Computed values

| formula | case | functional | remark | energy of the transition state less that on the clean surface, both relative to the gas [eV] |
|---|---|---|---|---|
| the reaction Ni(PF3)4* → Ni(PF3)3* + PF3* on Ni/Si-terminated NiSi(111) precovered with 1.9 PF3 per nm² | 1.54 nm² cell | rev-vdW-DF2 | this method missed its lab check on clean surfaces' barriers; the clean surface was searched harder than the layer | -0.02 |
| reaction Ni(CH2CHCH2)(Cp)* → Ni(cyclo[CCHCHCHCH])(CH2CHCH2)* + H* on Ni-terminated δ-Ni2Si(100) (axes b < a < c) precovered with 1.9 CH2CHCH2 per nm² | cell cross-section 1.05 nm^2 | r²SCAN+rVV10//rev-vdW-DF2 | the same calculation in rev-vdW-DF2 missed its lab check on clean surfaces' barriers; the barrier may be too high, as the path starts above the reactants' lowest state; it binds differently on the clean surface | 1.14 |
| reaction MoO2(acac)2* → MoO2(acac)* + acac* on Mo(110) precovered with 1.1 acac per nm² | 1.75 nm² cell, acac: acetylacetonate | rev-vdW-DF2 | this method missed its lab check on clean surfaces' barriers; the barrier may be far too high, as the path may not begin at the reactant's lowest pose; the search may have missed a lower arrangement of the layer; the clean surface's value is doubtful | 0.27 |
| reaction Rh(EtCp)(chd)* → Rh(chd)* + (EtCp)* on Rh(111) precovered with 7.6 O per nm² | 1.57 nm² cell, chd: 1,3-cyclohexadiene | optB88-vdW//rev-vdW-DF2 | the same calculation in rev-vdW-DF2 missed its lab check on clean surfaces' barriers; the layer has a lower arrangement that the search missed; counts from the reactant's rearranged layer; the top may be too high, as its layer is in a higher form than the reactant's; the search may have missed a lower arrangement of the layer; the clean surface's value is doubtful; DFT didn't follow the whole path; it binds differently on the clean surface | 0.82 |